Calculated properties

Task: estimate the MS0 result for ZnY$_{2}$SiN$_{4}$ (No. 121).
Answer: m$_{h}$* (harmonic average over directions) 1.594 m0

Task: estimate the LDA result for rhodochrosite (manganous carbonate) (remark: doubtful).
Answer: m$_{h}$* (harmonic average over directions) 3.043 m0

Q: What does r2SCAN give for ZrTiO4 (Pmmm) (-1.2% uniaxial strain along [010])?
A: The m$_{h}$* (harmonic average over directions) is 2.115 m0, the energy difference ΔE with respect to the unstrained lattice is 2.292 meV/atom and the applied uniaxial stress (σ > 0 for tension) is -4.922 GPa.

Q: What does HSE06 give for HfO2 (Pbcn) (+0.75% uniaxial strain along [001]) (remark: doubtful: two programs disagree under PBEsol)?
A: The m$_{h}$* (harmonic average over directions) is 3.098 m0.

Task: estimate the HSE06 result for Sc$_{2}$GeO$_{5}$ (No. 15) (under uniaxial strain of +2% in the [010] direction) (remark: doubtful).
Answer: m$_{h}$* (harmonic average over directions) 1.460 m0

Task: estimate the r2SCAN+D3(BJ) result for C$_{10}$H$_{6}$Te$_{2}$ (No. 2) (-2.4% equibiaxial strain in (001)).
Answer: m$_{h}$* (harmonic average over directions) 1.446 m0, energy difference ΔE with respect to the unstrained lattice 1.249 meV/atom and average in-plane stress (σ$_{xx}$ + σ$_{yy}$)/2 (tensile > 0) -0.759 GPa

Task: estimate the PBEsol+D3(BJ) result for C$_{22}$H$_{15}$F$_{2}$O$_{6}$P (No. 1) (remark: doubtful).
Answer: m$_{h}$* (harmonic average over directions) 2.946 m0

Task: estimate the r2SCAN result for BaTiS4 (C2/c) (+1% biaxial strain in the (100) plane) (remark: doubtful).
Answer: m$_{h}$* (harmonic average over directions) 1.159 m0

Q: What does optB86b-vdW give for delafossite CuInO$_{2}$ (No. 166) (shear strain of +4.5% between the [1-100] and [11-20] directions) (remark: doubtful)?
A: The m$_{h}$* (harmonic average over directions) is 2.059 m0.

Task: estimate the WC result for Cd$_{3}$Zn$_{2}$Se$_{2}$Te$_{3}$ (No. 160) (shear strain of +2.25% between the [1-100] and [0001] directions).
Answer: m$_{h}$* (harmonic average over directions) 0.181 m0

Q: What does r2SCAN give for Sc$_{2}$Ga$_{4}$AlInO$_{12}$ (No. 5) (under uniaxial strain of +1% in the [100] direction) (remark: doubtful)?
A: The m$_{h}$* (harmonic average over directions) is 2.365 m0.

Q: What does PBEsol give for As$_{3}$N$_{5}$ (No. 15) (20 GPa)?
A: The m$_{h}$* (harmonic average over directions) is 1.002 m0.

Q: What does rev-vdW-DF2 give for Ga5Al3Se7S (P3m1) (+4.5% shear strain between [11-20] and [0001])?
A: The m$_{h}$* (harmonic average over directions) is 0.342 m0, the energy difference ΔE with respect to the unstrained lattice is 1.270 meV/atom and the τ$_{shear}$ is 0.320 GPa.

Task: estimate the rev-vdW-DF2 result for SnPt$_{2}$Se$_{6}$ (No. 12) (under uniaxial strain of -0.5% in the [010] direction).
Answer: m$_{h}$* (harmonic average over directions) 0.356 m0, energy difference ΔE with respect to the unstrained lattice 0.213 meV/atom and applied uniaxial stress (σ > 0 for tension) -0.561 GPa

Q: What does PBEsol give for Cs$_{4}$Li$_{3}$AgTi$_{2}$Te$_{8}$ (No. 5)?
A: The m$_{h}$* (harmonic average over directions) is 0.721 m0.

Q: What does r2SCAN+D3(BJ) give for MgPb$_{2}$Zn$_{3}$Te$_{6}$ (No. 156)?
A: The m$_{h}$* (harmonic average over directions) is 0.488 m0.

Task: estimate the mBJ result for POCl$_{3}$ (No. 31) (remark: doubtful).
Answer: m$_{h}$* (harmonic average over directions) 3.817 m0

Task: estimate the r2SCAN result for BaHfAsPO$_{8}$ (No. 8) (+1.6% equibiaxial strain in (100)) (remark: doubtful).
Answer: m$_{h}$* (harmonic average over directions) 3.776 m0

Task: estimate the LDA result for C$_{18}$H$_{16}$N$_{4}$O$_{2}$ (No. 2) (6 GPa) (remark: doubtful).
Answer: m$_{h}$* (harmonic average over directions) 2.747 m0

Q: What does r2SCAN give for C$_{4}$H$_{7}$BrINS$_{2}$ (No. 9) (remark: doubtful)?
A: The m$_{h}$* (harmonic average over directions) is 2.740 m0.

Task: estimate the r2SCAN+D3(BJ)-ATM+SOC result for fergusonite LaNbO$_{4}$ (No. 15) (shear strain of +1.5% between the [100] and [010] directions).
Answer: m$_{h}$* (harmonic average over directions) 1.841 m0

Q: What does rVV10 give for CO$_{2}$ (No. 136) (1 GPa) (remark: doubtful: two programs disagree under rVV10)?
A: The m$_{h}$* (harmonic average over directions) is 2.619 m0.

Q: What does LAK give for BaTiS$_{3}$ (No. 156)?
A: The m$_{h}$* (harmonic average over directions) is 1.037 m0.

Q: What does OFR2 give for Zn$_{2}$HfSiO$_{6}$ (No. 146)?
A: The m$_{h}$* (harmonic average over directions) is 2.874 m0.

Task: estimate the r2SCAN result for KNaBeGeCl$_{6}$ (No. 146) (ε$_{biax}$ = +2% in the (0001) plane, all other strains zero) (remark: doubtful).
Answer: m$_{h}$* (harmonic average over directions) 5.166 m0

Task: estimate the r2SCAN result for SrTiF$_{6}$ (No. 166).
Answer: m$_{h}$* (harmonic average over directions) 2.826 m0, shear modulus (VRH average) 23.64 GPa, Hill-averaged Young's modulus 63.52 GPa, second-order elastic constant C$_{11}$ 101.8 GPa and second-order elastic constant C$_{12}$ 65.09 GPa

Task: estimate the EV93 result for Sr$_{3}$Sc$_{2}$O$_{6}$ (No. 139).
Answer: m$_{h}$* (harmonic average over directions) 1.365 m0

Q: What does PBEsol give for Cu$_{4}$Al$_{2}$InBS$_{8}$ (No. 5) (+0.5% equibiaxial strain in (001))?
A: The m$_{h}$* (harmonic average over directions) is 0.743 m0, the energy difference ΔE with respect to the unstrained lattice is 0.375 meV/atom and the average in-plane stress (σ$_{xx}$ + σ$_{yy}$)/2 (tensile > 0) is 0.793 GPa.

Q: What does HSE06 give for SrLu$_{2}$HfO$_{6}$ (No. 148) (+1% equibiaxial strain in (0001)) (remark: doubtful)?
A: The m$_{h}$* (harmonic average over directions) is 3.260 m0.

Q: What does GLLB-SC give for SrPbH$_{2}$O$_{2}$ClBr (No. 156) (+1.6% [11-20] uniaxial strain, lateral dimensions fixed)?
A: The m$_{h}$* (harmonic average over directions) is 2.194 m0.

Q: What does rVV10 give for CdAuF$_{5}$ (No. 2) (constrained to the CaAuF$_{5}$ lattice)?
A: The m$_{h}$* (harmonic average over directions) is 2.255 m0.

Q: What does PBEsol give for wurtzite CdSe (No. 186) (under uniaxial strain of +2.4% in the [1-100] direction)?
A: The m$_{h}$* (harmonic average over directions) is 0.159 m0, the energy difference ΔE with respect to the unstrained lattice is 2.176 meV/atom and the applied uniaxial stress (σ > 0 for tension) is 1.058 GPa.
Experimentally, unstrained CdSe (P63mc) has a hole mass of 0.6 m_e (density-of-states).